Calculated properties

| compound | space group | system | expt. | functional | remark | computed band-gap energy [eV] |
|---|---|---|---|---|---|---|
| RaO | P6₃mc, no. 186 | - | - | PBEsol | - | 1.05 |
| hexagonal WSi2 | P6222 | -1% uniaxial strain along [0001] | WSi2 (hexagonal, P6222): band gap = 0.4 eV (film, thermal gap from intrinsic region above 800 K, metastable phase, sheet resistivity vs temperature) | M06-2X | - | 2.56 |
| ordered Hg₀.₂Mg₀.₄Zn₀.₄Se₀.₂Te₀.₈ | Cm, no. 8 | - | - | HSE06 | - | 1.15 |
| TiSeO | P3₁, no. 144 | - | - | HSE06 | - | 2.28 |
| C₃₀H₁₈ | C2/c, no. 15 | under 8 GPa pressure | - | LDA | - | 0.79 |
| Cr₃FeAl₄ | P4/mmm, no. 123 | - | - | PBEsol+DMFT | not the ground state | 0.00 |
| Y₄LuP₅ | I4/m, no. 87 | - | - | vdW-DF2 | - | 0.00 |
| Ag2B2SSe3 | C2 | C2 order with 50% unlike pairs | - | mBJ | - | 2.51 |
| CrMn2I6 | C2/m | +0.5% biaxial strain in the (001) plane | - | rev-vdW-DF2 | - | 0.00 |
| MnRhAgSn | F4̄3m, no. 216 | - | - | LAK | - | 0.00 |
| WIrO₄ | Cmmm, no. 65 | (100) plane strained biaxially by +1% | - | LDA | - | 0.00 |
| Pt₄B | R3̄m, no. 166 | - | - | SCAN+rVV10 | - | 0.00 |
| CTe₂ | Pbcn, no. 60 | - | - | evGW0@r²SCAN | - | 2.49 |
| Fe2Pt5Zn | I4/mmm | - | - | LDA | - | 0.00 |
| SrAgAs | P6̄m2, no. 187 | - | - | LDA | - | 0.00 |
| C₂H₆Zn | P2₁/c, no. 14 | - | - | HSE06+D3 | - | 5.60 |